With r2SCAN, we obtain for a Ga atom (bonded to 4 O; 3.94 Å from the defect) at interstitial H (charge -1; as H on metal; nearest metals Ga at 1.6 Å, In at 2.5 Å, Ga at 3.0 Å, Ga at 3.2 Å and Ga at 3.5 Å) in amorphous indium gallium oxide with an atomic In:Ga ratio of 1:5 (remark: not checked against measurements; a learned potential made the glass; usually not the lowest form at this charge; without the cell's charged background, about 0.2 eV higher per unit of positive charge; with the core hole its sign may differ) an initial-state Ga 1s binding-energy shift (relative to its element's mean in the defect-free film) of -0.34 eV and an initial-state Ga 1s binding-energy shift (relative to the same atom without the defect) of -0.02 eV.